Calculated properties

the gas-phase ion-pair formation e⁻ + BHMe2 → BMe2⁺ + H⁻ + e⁻ by ωB97M-V//ωB97X-D3(BJ) (remark: not checked against measurements) -> thermochemical threshold at 0 K 9.56 eV
cubic Ta (space group No. 229), diffusion of interstitial O by r2SCAN + harmonic transition-state theory (remark: this method missed its lab check on diffusivities) -> log₁₀[D(100 °C)/(m² s⁻¹)] -21.0, log₁₀[D(400 °C)/(m² s⁻¹)] -14.7, log₁₀[D(800 °C)/(m² s⁻¹)] -11.7, Arrhenius activation energy Ea of diffusion at 400 °C 1.05 eV, log10 of the diffusion pre-exponential factor D0 (m²/s) at 400 °C -6.8
a-InGaZnO4 at a low density of 5.24 g/cm³, O atom (bonded to 1 Ga and 2 Zn; 2.96 Å from the defect) at an O vacancy holding two H (charge +2; as one H on metal and a hydroxyl; the missing O was bonded to 2 Ga and 1 Zn; nearest metals Ga at 1.8 Å, Zn at 2.0 Å, Ga at 2.7 Å, Zn at 3.1 Å and Zn at 3.6 Å) by r2SCAN (remark: not checked against measurements; a learned potential made the glass; without the cell's charged background, about 0.2 eV higher per unit of positive charge; with the core hole its sign may differ) -> ΔEB(O 1s, initial state) with respect to the pristine-film O average 0.21 eV, ΔEB(O 1s, initial state) with respect to the same site in the defect-free cell 0.46 eV
clean TiN (100) facet, reaction Mo(PhEt)2 → C16H19Mo* + H* (by C-H scission, on the surface's metal atoms; Mo(PhEt)2 = bis(ethylbenzene)molybdenum) at a full inhibitor layer of trimethoxy(propyl)silane (bound by Si(nPr)(OMe)3 → SiC5H13O2* + CH3O*; 1.7 per nm²), less one molecule per cell,, supercell area of 1.78 nm² by rev-vdW-DF2//r2SCAN+rVV10 (remark: not checked against measurements; its electronic state is in doubt) -> reaction energy to the adsorbed products, relative to the separated reactants -0.91 eV